DFT results

1. Ca<sub>2</sub>Ir<sub>4</sub>ZnP<sub>3</sub> [P-4m2], neutral missing iridium atom (v<sub>Ir</sub>) (site 2 of 3), 30-atom cell: r2SCAN+D3(BJ) DOS within ~0.4 eV of E<sub>F</sub> 0.399 states/eV per atom
2. LiF<sub>2</sub>H [R-3m], sulfur substitutional on fluorine (S<sub>F</sub>), 1 in 16: HSE computed widest band gap in the vicinity of the Fermi level 5.468 eV, computed E<sub>gap</sub> (HOMO-LUMO) 0.000 eV, net spin magnetic moment per cell 1 μB, maximum atom-resolved spin moment 0.562 μB
3. GdBiO<sub>4</sub> [P2<sub>1</sub>/c], (001) face, 7.7 Å film: HSE computed band gap E<sub>g</sub> 1.80 eV
4. Si<sub>3</sub>C<sub>2</sub>Ge [Pmn2<sub>1</sub>]: r²SCAN E<sub>form</sub> 0.05 eV atom⁻¹
5. Ag4AuSnBi2 [P-4m2]: r²SCAN DOS within ~0.4 eV of E<sub>F</sub> 0.344 states/eV per atom
6. Hg<sub>2</sub>PoTe [P4/mmm], arsenic substitutional on polonium (As<sub>Po</sub>), 1 in 8: r²SCAN unit-cell parameter a 4.340 Å, length of lattice vector c 6.141 Å, mean dopant-site bond length (CN = 6) 2.876 Å, atomic volume change ΔΩ/Ω<sub>0</sub> -1.694 %
7. Sr<sub>4</sub>PdZn<sub>3</sub> [Pmm2], neutral zinc self-interstitial (Zn<sub>i</sub>), 32-atom cell, from the pure elements: PET-OMAD-S (machine-learned potential) E<sub>f</sub> 0.70 eV
8. HfZr<sub>2</sub>PtTe<sub>8</sub> [P3m1], bismuth substitutional on tellurium (Bi<sub>Te</sub>) (site 3 of 8), 1 in 32: GAM (remark: doubtful) DOS within ~0.4 eV of E<sub>F</sub> 0.312 states/eV per atom
9. W<sub>2</sub>Si [I4/mcm]: r²SCAN DOS within ~0.4 eV of E<sub>F</sub> 0.547 states/eV per atom
10. La<sub>2</sub>Au<sub>3</sub>AgAl<sub>4</sub> [P-4m2]: GGA-PBEsol mean atomic volume 20.4 Å3/atom
11. ZrPd<sub>5</sub>Ag<sub>2</sub> [I4/mmm], neutral palladium on the silver site (Pd<sub>Ag</sub>), 32-atom cell, from the pure elements: PET-OMAD-S (machine-learned potential) E<sub>f</sub> -0.02 eV
12. A15 Ti<sub>3</sub>Au, iron substitutional on titanium (Fe<sub>Ti</sub>), 1 in 24: r²SCAN electron spin polarization in an energy window around E<sub>F</sub> -2.43 %, net spin magnetic moment per cell 0.725 μB, maximum atom-resolved spin moment 2.631 μB